Simulation summary

LaGaAl₃ (Fmm2, no. 42) was studied in HSE, where its density of electronic states g(E) within roughly 0.4 eV on either side of the Fermi level equals 0.398 states/eV per atom.

Within OFR2, Ti₆Al₃C₂N (Cm, no. 8) ((010) plane strained biaxially by +2.4%) is found to have a density of electronic states g(E) within roughly 0.4 eV on either side of the Fermi level of 0.468 states/eV per atom, an energy relative to the unstrained structure of 15.26 meV atom⁻¹ and an average in-plane stress (tensile positive) of 7.549 GPa.